DFT results

IrSi (Pnma), chlorine trapped by the silicon vacancy; PBEsol on rescaled r2SCAN geometries (remark: not checked against measurements; the small cell strains the interstitial, raising its energy); log10 of the vacancy concentration per host atom required to trap 50% of the Cl at 100 °C: -60.7; log10 of the vacancy concentration per host atom required to trap 50% of the Cl at 400 °C: -33.9; log10 of the vacancy concentration per host atom required to trap 50% of the Cl at 800 °C: -21.4